Relaxed structures from a DFT study of these cases:
- N on Si's site with added H near the interface of HfO2 on Si(001)
- N on Si's site near the interface of HfO2 on Si(001)

They can include metastable forms and reference structures, such as a clean host or a free molecule. Learned potentials proposed many of the starting structures, and made any amorphous part.

A periodic cell (H4Hf39NO90Si103, charge +1), relaxed in HSE06:
237
Lattice="10.8885 0 0 0 10.8885 0 -0.3885 -0.5417 31.6355" pbc="T T T"
O 6.439 9.581 -0.002
O 1.269 9.357 0.194
O 1.127 4.14 0.32
Si 7.594 8.41 0.424
Si 0.119 10.507 0.406
Si 5.318 10.727 0.444
Si 2.365 3.098 0.567
Si 5.784 4.998 0.744
Si 10.825 5.208 0.66
Si 2.334 8.238 0.726
Si 7.384 3.2 0.787
Si 1.182 1.339 1.691
Si 9.274 9.518 1.71
Si 6.46 1.36 1.876
Si 3.918 4.146 1.946
Si 9.245 4.063 1.94
Si 6.632 6.824 1.919
Si 3.866 9.534 1.898
Si 1.073 6.768 1.995
Si 7.945 0.006 3.125
Si 10.662 2.627 3.147
Si 2.48 0.041 3.191
Si 5.211 8.15 3.242
Si 10.554 8.178 3.213
Si 5.136 2.69 3.302
Si 2.521 5.468 3.29
Si 7.981 5.497 3.31
Si 9.278 1.339 4.545
Si 1.116 4.042 4.532
Si 6.588 9.546 4.536
Si 1.078 9.551 4.528
Si 3.781 1.355 4.644
Si 6.549 4.094 4.582
Si 3.835 6.837 4.635
Si 9.301 6.838 4.667
Si 5.204 -0.005 5.912
Si 10.608 -0.012 5.925
Si 7.922 2.717 5.906
Si 10.677 5.421 5.92
Si 2.433 8.197 5.922
Si 2.421 2.724 5.972
Si 5.184 5.444 5.96
Si 7.895 8.195 5.954
Si 1.033 1.371 7.303
Si 6.55 1.363 7.281
Si 3.813 4.079 7.315
Si 9.274 4.09 7.259
Si 1.114 6.796 7.293
Si 6.532 6.832 7.299
Si 9.255 9.535 7.317
Si 3.81 9.55 7.259
Si 2.44 0.02 8.599
Si 7.922 5.46 8.603
Si 10.609 8.139 8.639
Si 5.15 8.198 8.629
Si 7.875 -0.002 8.67
Si 5.194 2.717 8.658
Si 10.555 2.725 8.671
Si 2.454 5.439 8.674
Si 1.09 9.539 9.943
Si 3.796 1.339 9.983
Si 1.06 4.064 10.009
Si 6.582 4.116 9.972
Si 3.835 6.825 9.992
Si 9.248 6.788 10.015
Si 6.495 9.532 10.032
Si 9.16 1.397 10.055
Si 10.579 -0.021 11.278
Si 2.461 2.712 11.334
Si 5.263 5.505 11.308
Si 2.412 8.167 11.304
Si 5.112 0.003 11.399
Si 10.587 5.408 11.379
Si 7.843 8.127 11.359
Si 7.782 2.757 11.462
Si 3.799 4.225 12.559
Si 9.157 9.586 12.618
Si 1.06 1.333 12.661
Si 1.045 6.851 12.658
Si 6.208 1.528 12.823
Si 9.268 4.051 12.799
Si 6.552 6.778 12.824
Si 3.842 9.401 12.753
Si 2.132 10.513 13.827
Si 7.773 0.145 13.855
Si 2.552 5.586 13.94
Si 10.49 8.157 13.928
Si -0.143 2.707 14.115
Si 7.906 5.375 14.191
Si 5.155 8.083 14.231
Si 4.718 3.017 14.304
Si 1.682 3.849 15.192
Si 9.217 1.328 15.267
Si 6.48 9.736 15.255
N 3.225 2.801 15.382
Si 9.425 6.69 15.438
Si 1.023 9.305 15.457
Si 6.497 4.011 15.58
Si 3.892 6.595 15.663
Si 8.017 8.37 16.444
Si 10.272 10.586 16.531
Si 0.485 5.597 16.61
Si 1.965 7.488 16.628
Si 7.711 2.352 16.747
Si 5.402 0.303 16.915
Si 3.696 2.236 16.968
Si 5.163 5.017 17.23
O 9.128 9.487 17.169
O 6.902 7.67 17.345
O 6.744 1.161 17.375
O 4.322 3.616 17.776
O 2.441 1.86 17.919
H 8.405 3.018 17.877
O 10.611 0.37 17.981
H 2.064 7.948 18.033
O 4.943 10.043 17.985
O 0.057 5.209 18.103
O 5.731 5.697 18.589
Hf 6.024 7.966 19.13
Hf 9.291 10.205 19.306
Hf 1.108 1.355 19.373
O 7.794 8.935 19.425
O 1.736 10.251 19.535
O 3.959 7.894 19.572
O -0.203 2.79 19.731
Hf 3.741 10.008 19.73
O 8.697 6.109 19.847
O 8.176 0.871 19.896
Hf 10.219 4.802 19.924
O 4.455 1.072 19.983
O 6.13 2.993 20.139
Hf 4.114 3.186 20.285
O 10.195 8.725 20.287
O 2.622 4.571 20.463
Hf 6.964 4.914 20.532
O 5.567 9.679 20.618
O 10.593 0.357 20.736
O 8.647 3.745 20.685
Hf 6.361 0.844 20.826
O 6.633 7.064 20.771
O 2.204 2.008 20.963
O 4.934 5.041 21.125
Hf 3.404 6.598 21.152
Hf 8.499 7.828 21.185
Hf 9.324 1.966 21.385
O 0.442 5.254 21.502
Hf 0.923 9.565 21.477
O 1.598 7.63 21.579
O 3.003 10.079 21.644
O 7.689 9.893 21.892
O 7.429 1.888 22.23
O 4.125 2.871 22.297
Hf 1.751 3.791 22.256
O 4.506 7.659 22.321
O 9.218 6.318 22.424
O -0.116 2.8 22.535
O 7.007 4.883 22.559
O 5.321 0.438 22.664
Hf 3.281 0.847 22.759
O 10.236 8.704 22.813
Hf 5.784 9.088 22.786
O 3.1 5.432 22.935
Hf 0.236 6.739 22.993
O 7.51 7.954 23.246
O 1.141 -0.272 23.276
Hf 5.092 4.531 23.27
O 9.36 0.733 23.38
O 2.111 2.243 23.647
Hf 8.699 9.751 23.723
Hf 7.93 6.005 24.047
Hf 0.296 1.47 24.096
Hf 6.835 1.48 24.131
O 0.929 5.032 24.055
O 1.69 7.721 24.343
O 6.772 10.345 24.436
O 3.376 -0.268 24.495
O 6.025 3.231 24.464
O 5.822 5.993 24.529
O 10.004 6.644 24.841
O 5.056 8.584 24.765
Hf 2.671 5.994 24.957
O 3.735 4.254 25.093
O 8.618 4.414 25.244
Hf 1.72 9.571 25.272
O 0.328 2.855 25.547
O 5.188 1.309 25.616
O 8.945 9.605 25.709
O 0.816 0.405 25.801
O 8.065 1.506 25.77
Hf -0.298 4.794 25.779
O 7.73 7.047 25.859
Hf 4.837 10.256 25.919
Hf 5.754 7.245 26.119
Hf 4.46 2.997 26.398
O 3.726 6.839 26.484
O 1.481 5.664 26.556
Hf 9.496 7.765 26.58
O 0.421 8.714 26.736
O 3.111 9.492 26.793
Hf 7.874 3.278 26.877
O 6.008 4.167 26.932
O 6.287 9.175 27.064
Hf 8.09 -0.155 27.321
Hf 0.559 1.823 27.368
O 2.596 2.688 27.35
O 9.855 3.383 27.368
O 9.972 5.984 27.519
O 9.895 0.492 27.861
O 4.569 0.295 27.957
O 7.169 1.672 28.027
Hf 2.421 6.672 28.13
O 6.185 6.713 28.13
O 8.982 8.899 28.215
O 1.496 0.22 28.57
O 3.754 5.274 28.662
Hf -0.009 9.724 28.713
O 4.805 2.929 28.811
O 7.891 4.302 28.756
Hf 3.174 9.934 28.822
Hf 5.922 4.868 28.911
Hf 10.179 4.627 29.029
O 1.694 8.464 29.013
O 0.614 2.983 29.087
O 6.995 -0.473 29.204
Hf 2.587 3.618 29.165
O 1.289 5.367 29.195
O 4.401 8.407 29.231
Hf 6.379 8.466 29.186
Hf 5.712 1.142 29.286
O 7.465 7.381 30.544
O 10.219 10.275 30.518
O 4.431 -0.041 30.64
O 2.772 2.47 30.793
O 5.369 4.866 30.819
H 7.216 2.31 30.946
O 9.791 5.142 30.904
H 2.608 7.011 31.22

A periodic cell (H4Hf39NO90Si103, net moment 1 μB), relaxed in HSE06:
237
Lattice="10.8885 0 0 0 10.8885 0 -0.3885 -0.5417 31.6355" pbc="T T T"
O 1.266 9.347 0.189
O 1.128 4.136 0.314
Si 7.592 8.402 0.421
Si 0.118 10.5 0.405
Si 5.316 10.719 0.441
Si 2.364 3.092 0.567
Si 5.782 4.992 0.744
Si 10.825 5.202 0.661
Si 2.331 8.23 0.726
Si 7.38 3.193 0.786
Si 1.181 1.331 1.691
Si 9.272 9.511 1.709
Si 6.458 1.351 1.876
Si 3.916 4.138 1.948
Si 9.244 4.054 1.938
Si 6.631 6.817 1.919
Si 3.865 9.525 1.896
Si 1.072 6.76 1.997
Si 7.944 -0.002 3.128
Si 10.66 2.619 3.15
Si 2.479 0.032 3.19
Si 5.21 8.143 3.245
Si 10.553 8.171 3.216
Si 5.135 2.68 3.304
Si 2.519 5.46 3.294
Si 7.98 5.488 3.31
Si 9.278 1.33 4.55
Si 1.115 4.032 4.537
Si 1.077 9.543 4.531
Si 6.587 9.537 4.541
Si 3.78 1.342 4.644
Si 6.549 4.085 4.585
Si 3.835 6.83 4.64
Si 9.3 6.829 4.669
Si 5.202 -0.013 5.919
Si 10.609 -0.019 5.932
Si 7.92 2.709 5.912
Si 10.676 5.414 5.926
Si 2.433 8.19 5.928
Si 2.421 2.71 5.974
Si 5.184 5.434 5.964
Si 7.896 8.186 5.959
Si 1.035 1.362 7.314
Si 6.549 1.354 7.289
Si 3.813 4.062 7.316
Si 9.274 4.08 7.266
Si 1.114 6.787 7.301
Si 6.532 6.824 7.304
Si 3.808 9.544 7.27
Si 9.257 9.526 7.324
Si 2.441 0.013 8.617
Si 7.922 5.452 8.611
Si 5.147 8.186 8.637
Si 7.878 -0.009 8.679
Si 5.191 2.704 8.668
Si 10.554 2.715 8.682
Si 2.457 5.42 8.673
Si 10.616 8.137 8.651
Si 3.798 1.332 10.007
Si 1.063 4.054 10.018
Si 6.584 4.104 9.979
Si 3.827 6.807 9.991
Si 9.251 6.782 10.021
Si 1.094 9.53 9.964
Si 6.492 9.527 10.037
Si 9.17 1.377 10.071
Si 10.609 -0.007 11.312
Si 5.263 5.498 11.31
Si 2.439 8.162 11.311
Si 5.105 -0.024 11.421
Si 2.446 2.698 11.358
Si 10.594 5.406 11.386
Si 7.847 8.127 11.362
Si 7.786 2.744 11.468
Si 3.793 4.224 12.559
Si 9.166 9.581 12.62
Si 1.108 1.283 12.712
Si 1.044 6.864 12.657
Si 6.202 1.52 12.829
Si 9.276 4.041 12.803
Si 6.554 6.775 12.825
Si 3.795 9.406 12.765
Si 7.782 0.147 13.856
Si 2.551 5.598 13.938
Si 10.496 8.164 13.947
Si 2.368 -0.179 14.052
Si -0.122 2.699 14.105
Si 7.909 5.368 14.189
Si 5.149 8.092 14.21
Si 4.712 3.028 14.312
Si 1.675 3.875 15.2
Si 6.482 9.734 15.247
Si 9.236 1.325 15.269
N 3.235 2.87 15.417
Si 9.423 6.69 15.423
Si 1.039 9.326 15.395
Si 6.499 4.011 15.578
Si 3.888 6.613 15.666
Si 8.028 8.374 16.431
Si 10.304 10.571 16.519
Si 0.488 5.623 16.603
Si 1.952 7.525 16.614
Si 7.718 2.349 16.735
Si 5.409 0.305 16.902
Si 3.708 2.256 16.974
Si 5.168 5.031 17.227
O 9.138 9.487 17.175
O 6.748 1.162 17.378
O 6.921 7.682 17.355
O 4.339 3.628 17.811
H 8.402 3.022 17.87
O 10.623 0.373 17.98
O 2.466 1.883 17.952
H 2.066 7.95 18.03
O 4.955 10.055 17.999
O 0.065 5.231 18.107
O 5.752 5.705 18.593
Hf 6.028 7.975 19.118
Hf 9.295 10.211 19.288
Hf 1.106 1.357 19.359
O 7.79 8.95 19.44
O 1.739 10.258 19.542
O 3.962 7.9 19.576
O -0.198 2.799 19.737
Hf 3.743 10.012 19.724
O 8.179 0.874 19.896
Hf 10.225 4.813 19.91
O 8.704 6.126 19.854
O 4.449 1.076 20.007
O 6.126 2.996 20.147
Hf 4.109 3.191 20.255
O 10.195 8.734 20.282
O 2.617 4.575 20.459
Hf 6.959 4.926 20.513
O 5.559 9.688 20.632
O 10.592 0.364 20.736
O 8.642 3.755 20.663
Hf 6.365 0.852 20.826
O 6.633 7.075 20.769
O 2.197 2.009 20.967
O 4.929 5.05 21.112
Hf 3.404 6.604 21.144
Hf 8.499 7.833 21.177
Hf 9.326 1.98 21.369
O 0.44 5.258 21.501
Hf 0.921 9.574 21.471
O 1.594 7.636 21.578
O 3.001 10.085 21.647
O 7.673 9.91 21.907
O 7.435 1.901 22.226
Hf 1.753 3.791 22.245
O 4.113 2.888 22.287
O 4.504 7.658 22.322
O 9.217 6.321 22.428
O -0.119 2.803 22.537
O 7.002 4.896 22.547
O 5.327 0.459 22.67
Hf 3.288 0.865 22.738
O 10.226 8.706 22.808
Hf 5.778 9.093 22.78
O 3.098 5.437 22.931
Hf 0.235 6.741 22.987
O 7.503 7.958 23.246
O 1.127 -0.279 23.283
Hf 5.09 4.535 23.254
O 9.351 0.738 23.391
O 2.11 2.243 23.645
Hf 8.694 9.754 23.72
Hf 7.924 6.009 24.04
Hf 0.294 1.472 24.09
Hf 6.839 1.485 24.121
O 0.928 5.037 24.056
O 1.69 7.724 24.341
O 6.026 3.235 24.448
O 6.76 10.351 24.448
O 3.378 -0.258 24.485
O 5.818 5.994 24.528
O 10.004 6.647 24.842
O 5.05 8.584 24.764
Hf 2.669 5.996 24.951
O 3.732 4.255 25.09
O 8.616 4.418 25.244
Hf 1.722 9.58 25.257
O 0.323 2.858 25.544
O 5.189 1.32 25.617
O 8.937 9.608 25.709
O 0.819 0.411 25.801
O 8.06 1.509 25.774
Hf -0.3 4.798 25.775
O 7.728 7.05 25.857
Hf 4.84 10.263 25.907
Hf 5.751 7.247 26.115
Hf 4.455 3 26.396
O 3.725 6.838 26.483
O 1.481 5.667 26.555
Hf 9.495 7.77 26.575
O 0.417 8.723 26.727
O 3.112 9.497 26.784
Hf 7.873 3.278 26.875
O 6.006 4.165 26.93
O 6.282 9.176 27.065
Hf 8.085 -0.154 27.32
O 2.592 2.69 27.35
Hf 0.556 1.826 27.363
O 9.853 3.386 27.366
O 9.971 5.989 27.518
O 9.892 0.494 27.858
O 4.569 0.297 27.954
O 7.17 1.674 28.033
Hf 2.422 6.672 28.127
O 6.181 6.713 28.128
O 8.982 8.901 28.213
O 1.495 0.222 28.566
O 3.753 5.272 28.661
Hf -0.011 9.726 28.707
O 4.803 2.928 28.81
O 7.89 4.305 28.755
Hf 3.173 9.935 28.81
Hf 5.921 4.867 28.911
Hf 10.178 4.63 29.028
O 1.69 8.465 29.003
O 0.611 2.984 29.085
O 6.992 -0.475 29.202
Hf 2.584 3.617 29.166
O 1.289 5.367 29.193
O 4.391 8.401 29.222
Hf 6.371 8.465 29.186
Hf 5.71 1.141 29.287
O 7.461 7.375 30.538
O 10.221 10.27 30.515
O 4.431 -0.046 30.634
O 2.769 2.466 30.79
O 5.369 4.862 30.817
H 7.206 2.304 30.942
O 9.792 5.139 30.903
H 2.602 7.002 31.217
O 6.046 9.031 31.622

A periodic cell (H4Hf39NO90Si103, charge -1), relaxed in HSE06:
237
Lattice="10.8885 0 0 0 10.8885 0 -0.3885 -0.5417 31.6355" pbc="T T T"
O 6.414 9.539 0.025
O 1.259 9.319 0.198
O 1.101 4.096 0.338
Si 7.583 8.386 0.445
Si 0.124 10.488 0.393
Si 5.302 10.696 0.45
Si 2.355 3.073 0.587
Si 10.818 5.188 0.665
Si 7.372 3.191 0.801
Si 5.782 5.003 0.756
Si 2.326 8.214 0.754
Si 1.167 1.316 1.711
Si 9.268 9.508 1.713
Si 6.443 1.344 1.882
Si 3.848 9.522 1.925
Si 3.907 4.137 1.959
Si 9.228 4.059 1.958
Si 1.059 6.744 2.018
Si 6.624 6.811 1.959
Si 7.929 -0.01 3.14
Si 2.457 0.024 3.224
Si 10.641 2.613 3.166
Si 10.537 8.162 3.234
Si 5.122 2.671 3.32
Si 2.505 5.446 3.32
Si 7.966 5.48 3.349
Si 5.191 8.136 3.275
Si 9.255 1.325 4.57
Si 1.092 4.021 4.564
Si 6.528 4.075 4.618
Si 1.055 9.53 4.564
Si 6.569 9.534 4.565
Si 3.764 1.338 4.674
Si 3.812 6.822 4.671
Si 9.282 6.828 4.703
Si 7.895 2.695 5.946
Si 5.174 -0.034 5.954
Si 10.583 -0.025 5.96
Si 2.406 2.711 6.007
Si 5.159 5.427 6.001
Si 10.652 5.404 5.961
Si 2.406 8.175 5.968
Si 7.87 8.184 5.992
Si 1.035 1.341 7.337
Si 6.503 1.351 7.319
Si 9.252 4.063 7.304
Si 1.081 6.778 7.347
Si 6.508 6.817 7.345
Si 3.793 9.506 7.322
Si 3.77 4.083 7.367
Si 9.219 9.531 7.36
Si 7.889 5.438 8.647
Si 2.428 -0.015 8.66
Si 7.82 -0.012 8.711
Si 5.135 2.701 8.698
Si 10.571 2.705 8.699
Si 5.111 8.136 8.719
Si 10.577 8.135 8.683
Si 2.423 5.444 8.756
Si 9.166 1.374 10.045
Si 6.503 4.117 10.002
Si 1.077 9.498 10.004
Si 3.753 1.33 10.058
Si 1.048 4.044 10.084
Si 9.217 6.775 10.053
Si 6.432 9.521 10.088
Si 3.78 6.797 10.151
Si 10.562 -0.035 11.291
Si 2.4 2.66 11.448
Si 7.814 2.782 11.387
Si 10.584 5.426 11.429
Si 7.775 8.091 11.382
Si 5.058 -0.008 11.485
Si 5.156 5.373 11.465
Si 2.406 8.218 11.47
Si 9.202 9.476 12.59
Si 0.943 1.301 12.725
Si 6.394 1.482 12.732
Si 3.819 3.957 12.838
Si 9.152 4.128 12.786
Si 1.106 6.76 12.776
Si 6.429 6.793 12.858
Si 3.66 9.604 12.955
Si 7.863 0.067 13.779
Si 10.571 2.764 14.047
Si 10.486 8.086 13.97
Si 2.566 5.417 14.128
Si 7.815 5.441 14.229
Si 5.026 8.139 14.234
Si 2.154 0.075 14.319
Si 5.144 2.689 14.41
Si 6.453 9.762 15.14
Si 9.15 1.339 15.25
Si 1.311 3.867 15.352
Si 0.916 9.314 15.419
Si 9.29 6.757 15.478
N 4.396 1.71 15.706
Si 6.513 4.11 15.691
Si 3.856 6.653 15.767
Si 2.655 1.836 15.987
Si 7.901 8.472 16.414
Si 5.327 0.457 16.541
Si 10.201 10.587 16.503
Si 0.297 5.693 16.617
Si 1.855 7.528 16.636
Si 7.676 2.378 16.757
O 9.003 9.558 17.168
O 6.572 1.251 17.283
O 6.687 7.978 17.331
Si 5.147 5.15 17.376
O 2.191 1.642 17.543
O 4.444 10.517 17.611
H 8.429 2.864 17.939
O 10.533 0.363 17.968
O 4.2 4.063 18.112
O -0.006 5.304 18.147
H 1.918 7.92 18.066
O 6.013 5.83 18.624
Hf 1.09 1.352 19.223
Hf 6.102 7.936 19.227
Hf 9.294 10.183 19.295
O 7.918 8.797 19.445
O 4.008 7.963 19.502
Hf 3.774 10.108 19.5
O 1.741 10.283 19.451
O 10.644 2.778 19.653
O 8.164 0.849 19.865
Hf 10.231 4.788 19.928
O 8.718 6.114 19.883
O 4.391 1.167 19.983
Hf 4.093 3.321 20.037
O 6.138 3.039 20.106
O 10.288 8.721 20.246
O 5.657 9.811 20.307
O 2.624 4.698 20.465
Hf 7 4.96 20.517
O 10.612 0.359 20.701
Hf 6.324 0.995 20.717
O 8.645 3.739 20.667
O 2.187 2.148 20.768
O 6.699 7.12 20.945
O 4.959 5.117 21.052
Hf 3.406 6.659 21.087
Hf 8.616 7.82 21.219
Hf 9.352 1.964 21.326
Hf 0.97 9.577 21.395
O 0.46 5.231 21.51
O 3.008 10.155 21.505
O 1.617 7.635 21.553
O 7.775 9.769 21.876
O 7.463 1.895 22.188
O 4.095 2.938 22.206
Hf 1.826 3.783 22.188
O 4.499 7.774 22.248
O -0.072 2.771 22.485
O 9.254 6.246 22.456
O 5.396 0.42 22.558
Hf 3.392 0.873 22.602
O 7.016 4.847 22.557
Hf 5.889 9.047 22.742
O 10.233 8.635 22.76
O 3.145 5.511 22.896
Hf 0.278 6.705 22.977
Hf 5.081 4.526 23.17
O 1.098 -0.364 23.273
O 9.354 0.739 23.396
O 7.577 7.921 23.356
O 2.154 2.169 23.546
Hf 8.76 9.721 23.715
Hf 0.342 1.447 24.036
Hf 7.952 5.953 24.047
Hf 6.921 1.463 24.092
O 0.988 5.013 24.053
O 1.722 7.705 24.318
O 3.446 -0.289 24.381
O 5.945 3.165 24.4
O 6.817 10.342 24.365
O 5.846 5.941 24.528
O 5.146 8.541 24.714
O 10.057 6.605 24.849
Hf 2.71 6.001 24.927
O 3.722 4.236 24.979
Hf 1.77 9.579 25.182
O 8.655 4.359 25.261
O 0.386 2.829 25.509
O 5.281 1.24 25.587
O 8.941 9.556 25.709
O 0.893 0.405 25.762
O 8.088 1.481 25.782
Hf -0.244 4.766 25.765
Hf 4.885 10.209 25.844
O 7.784 6.952 25.904
Hf 5.814 7.205 26.1
Hf 4.519 2.972 26.203
O 3.783 6.815 26.468
O 1.543 5.641 26.553
Hf 9.553 7.729 26.565
O 0.452 8.728 26.68
O 3.161 9.49 26.726
Hf 7.939 3.227 26.918
O 6.021 4.035 26.955
O 6.317 9.129 27.043
Hf 8.135 -0.206 27.337
Hf 0.631 1.792 27.326
O 2.728 2.645 27.313
O 9.932 3.352 27.368
O 10.051 5.955 27.53
O 9.959 0.463 27.821
O 4.635 0.261 27.941
O 7.252 1.614 28.076
Hf 2.506 6.628 28.123
O 6.221 6.646 28.121
O 9.052 8.866 28.209
O 1.559 0.191 28.537
O 3.833 5.21 28.631
Hf 0.047 9.695 28.68
O 7.934 4.258 28.758
Hf 3.225 9.905 28.757
Hf 5.962 4.798 28.943
O 0.719 2.942 29.046
O 4.891 2.884 29.045
Hf 10.299 4.596 29.025
O 1.733 8.428 28.962
Hf 2.701 3.545 29.15
O 1.387 5.319 29.208
O 4.4 8.329 29.179
Hf 6.383 8.396 29.169
O 7.042 10.325 29.208
Hf 5.764 1.079 29.298
O 10.271 10.261 30.493
O 4.442 -0.106 30.619
O 7.463 7.359 30.564
O 2.763 2.433 30.82
O 5.406 4.941 30.848
O 9.834 5.117 30.882
H 7.248 2.297 30.972
H 2.609 6.985 31.253

A periodic cell (H4Hf39NO90Si103, charge -2, net moment 1 μB), relaxed in HSE06:
237
Lattice="10.8885 0 0 0 10.8885 0 -0.3885 -0.5417 31.6355" pbc="T T T"
O 6.517 9.63 0.088
O 1.333 9.365 0.172
O 1.16 4.149 0.338
Si 7.632 8.425 0.446
Si 0.16 10.492 0.396
Si 5.419 10.791 0.524
Si 2.381 3.086 0.597
Si 5.827 4.99 0.739
Si 10.847 5.21 0.666
Si 2.397 8.256 0.734
Si 7.434 3.201 0.814
Si 1.201 1.329 1.712
Si 9.33 9.51 1.73
Si 6.663 6.822 1.925
Si 3.92 9.562 1.913
Si 6.543 1.386 1.967
Si 3.961 4.136 1.952
Si 9.283 4.072 1.973
Si 1.118 6.778 1.988
Si 2.515 0.042 3.218
Si 8.016 0.001 3.175
Si 10.694 2.626 3.179
Si 10.606 8.175 3.236
Si 5.181 2.706 3.346
Si 2.559 5.469 3.294
Si 8.008 5.503 3.337
Si 5.247 8.155 3.26
Si 9.328 1.337 4.597
Si 1.158 4.044 4.554
Si 6.583 4.107 4.629
Si 1.117 9.549 4.563
Si 6.631 9.54 4.564
Si 3.823 1.357 4.67
Si 3.869 6.838 4.656
Si 9.339 6.84 4.69
Si 5.242 -0.011 5.945
Si 7.95 2.712 5.947
Si 10.712 5.42 5.949
Si 10.656 -0.014 5.974
Si 2.468 2.728 5.998
Si 5.211 5.452 6.002
Si 2.468 8.192 5.958
Si 7.936 8.194 5.989
Si 1.097 1.369 7.333
Si 6.579 1.356 7.329
Si 9.312 4.082 7.29
Si 1.143 6.792 7.337
Si 6.567 6.836 7.337
Si 3.847 9.545 7.299
Si 3.839 4.085 7.363
Si 9.287 9.535 7.363
Si 7.95 5.449 8.633
Si 2.487 0.018 8.651
Si 7.91 -0.004 8.727
Si 5.207 2.706 8.702
Si 10.613 2.716 8.686
Si 2.478 5.441 8.737
Si 10.645 8.143 8.688
Si 5.177 8.188 8.677
Si 6.613 4.096 9.997
Si 9.272 6.78 10.048
Si 1.137 9.534 9.996
Si 3.815 1.342 10.062
Si 9.252 1.384 10.076
Si 1.081 4.049 10.064
Si 3.855 6.832 10.063
Si 6.495 9.54 10.083
Si 5.266 5.454 11.346
Si 10.668 -0.001 11.35
Si 2.448 2.693 11.426
Si 7.854 2.723 11.438
Si 10.605 5.405 11.426
Si 7.847 8.111 11.377
Si 2.476 8.214 11.395
Si 5.136 0.012 11.484
Si 3.829 4.171 12.636
Si 9.201 9.555 12.599
Si 1.09 6.843 12.685
Si 1.121 1.282 12.816
Si 6.284 1.584 12.816
Si 9.248 4.049 12.827
Si 6.544 6.75 12.836
Si 3.783 9.51 12.884
Si 7.815 0.143 13.777
Si 10.486 8.12 13.923
Si 2.583 5.576 13.982
Si -0.171 2.724 14.14
Si 7.842 5.332 14.242
Si 5.133 8.076 14.194
Si 2.412 -0.054 14.32
Si 4.642 2.936 14.42
Si 6.542 9.677 15.145
Si 9.164 1.327 15.266
Si 1.619 3.893 15.253
N 3.104 2.87 15.445
Si 9.405 6.669 15.404
Si 0.976 9.305 15.362
Si 6.374 4.015 15.648
Si 3.886 6.656 15.707
Si 3.223 1.294 16.199
Si 8.038 8.36 16.357
Si 10.25 10.559 16.468
Si 0.451 5.653 16.559
Si 1.91 7.548 16.602
Si 7.569 2.304 16.712
Si 5.354 0.103 16.756
O 9.099 9.477 17.148
O 6.52 1.151 17.301
O 6.898 7.75 17.29
Si 5.104 5.108 17.352
O 2.328 1.34 17.594
O 10.555 0.349 17.943
H 8.273 2.877 17.888
H 2.01 7.966 18.023
O 4.979 9.92 17.975
O 4.178 4.028 18.138
O 0.041 5.291 18.082
O 5.913 5.847 18.61
Hf 6.025 8.001 19.057
Hf 1.101 1.286 19.214
Hf 9.268 10.182 19.242
O 7.788 8.922 19.419
O 1.71 10.206 19.525
O -0.199 2.79 19.619
O 3.948 7.912 19.577
Hf 3.734 10.031 19.671
O 8.136 0.854 19.806
Hf 10.218 4.821 19.843
O 8.705 6.159 19.85
O 4.396 1.109 19.919
Hf 4.058 3.286 20.038
O 6.093 3.023 20.127
O 10.2 8.722 20.24
Hf 6.934 4.998 20.441
O 8.607 3.764 20.508
O 2.563 4.65 20.464
O 5.539 9.752 20.616
O 10.578 0.362 20.675
Hf 6.319 0.968 20.719
O 2.183 2.079 20.782
O 6.616 7.157 20.808
O 4.904 5.088 21.04
Hf 3.383 6.609 21.103
Hf 9.334 2.016 21.198
Hf 8.51 7.831 21.171
Hf 0.89 9.547 21.426
O 0.385 5.218 21.486
O 1.561 7.62 21.568
O 2.954 10.149 21.614
O 7.723 9.825 21.886
O 7.495 1.914 22.113
O 4.04 2.931 22.218
Hf 1.754 3.762 22.168
O 4.455 7.683 22.307
O 9.183 6.279 22.433
O -0.153 2.739 22.469
O 6.973 4.928 22.477
O 5.382 0.544 22.604
Hf 3.361 0.924 22.641
Hf 5.798 9.055 22.683
O 10.163 8.633 22.755
O 3.089 5.419 22.915
Hf 0.206 6.693 22.963
Hf 5.082 4.486 23.174
O 7.473 7.924 23.295
O 0.978 10.478 23.316
O 9.233 0.727 23.496
O 2.059 2.161 23.541
Hf 8.681 9.696 23.711
Hf 0.244 1.418 24.035
Hf 6.934 1.47 24.009
O 0.906 4.987 24.03
Hf 7.875 5.972 24.014
O 6.128 3.211 24.285
O 1.672 7.66 24.334
O 3.369 -0.254 24.39
O 6.707 10.343 24.394
O 5.758 5.951 24.508
O 5.032 8.557 24.714
O 9.976 6.609 24.832
Hf 2.662 5.918 24.905
O 3.72 4.159 25.075
O 8.587 4.375 25.212
Hf 1.704 9.557 25.161
O 0.276 2.804 25.495
O 5.179 1.354 25.558
Hf 10.55 4.749 25.735
O 8.868 9.554 25.709
O 0.83 0.391 25.777
O 8.013 1.462 25.799
Hf 4.873 10.273 25.78
O 7.683 6.974 25.877
Hf 5.703 7.23 26.069
Hf 4.379 2.93 26.435
O 1.454 5.562 26.516
O 3.684 6.778 26.468
Hf 9.457 7.727 26.55
O 0.379 8.703 26.676
O 3.138 9.457 26.679
Hf 7.822 3.246 26.838
O 5.951 4.11 26.899
O 6.257 9.176 27.022
Hf 8.047 -0.159 27.299
Hf 0.511 1.784 27.323
O 9.812 3.341 27.334
O 2.519 2.645 27.359
O 9.962 5.949 27.502
O 9.877 0.436 27.839
O 4.54 0.317 27.904
O 7.179 1.684 28.065
Hf 2.326 6.572 28.064
O 6.093 6.704 28.12
O 8.955 8.843 28.213
O 1.476 0.167 28.534
Hf 3.149 9.876 28.632
O 7.853 4.315 28.717
O 3.685 5.233 28.673
Hf -0.036 9.675 28.673
O 4.746 2.91 28.796
Hf 5.864 4.845 28.874
O 1.695 8.389 28.912
Hf 10.104 4.575 29.006
O 0.541 2.923 29.082
O 6.988 -0.481 29.162
Hf 2.507 3.568 29.179
O 1.221 5.302 29.186
Hf 6.411 8.459 29.152
Hf 5.675 1.123 29.273
O 4.464 8.556 29.327
O 10.24 10.224 30.502
O 7.469 7.405 30.553
O 4.605 0.122 30.768
O 2.741 2.438 30.798
O 5.404 4.837 30.804
O 9.785 5.09 30.901
H 7.272 2.286 30.984
H 2.668 7.025 31.228
